| Compound | Space group | Case | Method | Remark | Result | experiment |
|---|---|---|---|---|---|---|
| trigonal GaAl2PSb2 | P3m1, trigonal | neutral phosphorus-on-antimony antisite (next to 3 Al and 1 Ga), 54-atom supercell, elemental reference states | MS-PBEl | doubtful: it includes the strain energy of another functional's geometry | defect formation enthalpy ΔHf -1.0 eV | - |
| rhombohedral GeBi2S4 | R-3m, rhombohedral | two-dimensional structure, 2 ML | HSE06 | - | E_vac − E_CBM 5.1 eV | - |
| (100) tetragonal Fr2SnI4 surface | I4/mmm, tetragonal | 12.3 Å thin film | PBEsol | - | valence band maximum below the vacuum level 4.6 eV | - |
| trigonal TaNbC2 | P-3m1, trigonal | oxygen incorporated on the carbon sublattice (next to 4 Nb and 1 Ta), 25% O doping | r²SCAN | - | D(E) averaged from about 0.4 eV below to about 0.4 eV above EF 0.490 states/eV per atom | - |
| (11-20) rhombohedral Ag2CuAl2 surface | R3m, rhombohedral | 5.7 Å thin film | PBEsol | - | surface energy γ 1.2 J/m^2 | - |
| CoVO4 | Cmcm | (110) surface, 13.5 Å film | PBEsol | doubtful | valence band maximum below the vacuum level 4.5 eV | - |
| tetragonal Ag5Cu3 | P4mm, tetragonal | iron incorporated on the copper sublattice (site 1 of 3), 1 out of 12 | PET-OMat-S (machine-learned potential) | - | ΔE_sub 0.8 eV | - |
| Ca2NiZn7 | P-4m2 | neutral Ca vacancy, 30-atom cell, from the pure elements | PBEsol | - | defect formation enthalpy ΔHf 3.1 eV | - |
| monoclinic Sr4MgZnSb2As2 | Cm, monoclinic | - | MACE-MPA-0+D3(BJ) (machine-learned potential) | - | transverse sound velocity vt of the polycrystalline aggregate 2.139 km/s; Debye temperature (elastic) 229.8 K | - |
| tetragonal Sc4SiS3 | I4/mmm, tetragonal | tellurium incorporated on the sulfur sublattice (site 1 of 2), 1 out of 12 | HSE06 | - | ΔE_sub 2.2 eV | - |
| rhombohedral Zn2In2S5 | R3m, rhombohedral | - | r2SCAN+D3(BJ) | - | lattice constant a 3.862 Å; c-axis length 45.43 Å; crystallographic density Dx 4.419 g cm⁻³; average nearest-neighbour interatomic distance 2.379 Å; average spacing between neighboring layers 15.14 Å | a = 3.85, c = 46.27 Å (IIIa, 300 K) |
| Heusler MnRu2Ga | Fm-3m | (110) surface, 4.2 Å film | r²SCAN | not the ground state; doubtful | electron work function 4.4 eV | - |
| Hf2S3 | - | (010)-oriented film, thickness ≈ 11 Å, O substituted for the outermost S | HSE06 | - | electron work function 3.1 eV | - |
| tetragonal AgAu3In8 | P422, tetragonal | - | LDA | doubtful | D(E) averaged from about 0.4 eV below to about 0.4 eV above EF 0.328 states/eV per atom | - |
| orthorhombic Co7Cu3 | Amm2, orthorhombic | - | PBEsol | - | D(E) averaged from about 0.4 eV below to about 0.4 eV above EF 0.953 states/eV per atom; spin polarisation in the vicinity of the Fermi level -58.50 %; largest on-site spin moment 1.580 μ_B | - |
| (001) orthorhombic Y2Se3 surface | Fddd, orthorhombic | 12.1 Å thin film | PBEsol | - | surface energy γ 0.5 J/m^2 | - |
| monoclinic PdP2S6 | C2, monoclinic | two-dimensional structure, thickness 1 layer | rev-vdW-DF2 | doubtful: it includes the strain energy of another functional's geometry | formation energy per atom -0.2 eV/atom | - |
| tetragonal SrMgBi2 | I4/mmm, tetragonal | - | HSEsol | - | theoretical Eg 0.0 eV | - |
| orthorhombic Lu2Te3 | Fddd, orthorhombic | neutral hydrogen interstitial, 40-atom simulation cell, Te-rich chemical potentials | vdW-DF2 | doubtful: it includes the strain energy of another functional's geometry | defect formation enthalpy ΔHf 1.4 eV | - |
| cubic Ti6Rh7Al16 | Fm-3m, cubic | niobium incorporated on the titanium sublattice, 1 out of 6 | PBEsol | - | ΔE_sub 0.0 eV | - |
| (11-20) hexagonal TaMoN2 surface | P-6m2, hexagonal | 4.3 Å thin film | r2SCAN+SOC | - | D(E) averaged from about 0.2 eV below to about 0.2 eV above EF 0.520 states/eV per atom | - |
| monoclinic Mg3ZnCd2Se3Te3 | Cm, monoclinic | - | MS-B86bl | - | average volume per atom 30 A^3/atom | - |
| tetragonal Sr5Cu2O8 | I4/mmm, tetragonal | neutral copper self-interstitial, supercell of 45 atoms | PBEsol+DMFT | - | max. long-lived d moment (PM state) 0.411 μ_B; maximum instantaneous local moment of a d shell 0.899 μ_B | - |
| (100) tetragonal AlSnS2 surface | I4/mcm, tetragonal | 7.8 Å thin film | r²SCAN | - | electron work function 3.8 eV | - |